A two-dimensional (2D) nanosheet of GeBiGaSe4 was studied in GGA-PBEsol, where its valence band maximum below the vacuum level equals 5.18 eV.
Within DFT-LDA, rhombohedral Al2NP [#160] is found to have a lowest optical-branch frequency at the BZ center (negative for an imaginary mode) of 150.2 cm⁻¹.
trigonal Zn2AsBr [#156] was studied in DFT-LDA, where its E_f equals -0.38 eV per atom.
tetragonal FeCoNi2 [#119] was studied in EAM (force field), where its bulk modulus K equals 160 GPa.
Within HSEsol, a two-dimensional (2D) nanosheet of SnGeO2 is found to have a calculated band gap of 2.83 eV.
Within GGA-PBE, monoclinic TaVS5 [#6] is found to have an electronic DOS in a window of about ±0.2 eV centered on the Fermi energy of 0.478 states/eV per atom.
Within DFT-LDA, tetragonal GeSi5N8 [#82] (-1.5% uniaxial strain along [110]) is found to have a calculated band gap of 3.63 eV.
trigonal Pb3HfZr2O9 [#156] was studied in r2SCAN meta-GGA, where its mh* (harmonic average over directions) equals 0.869 m_e.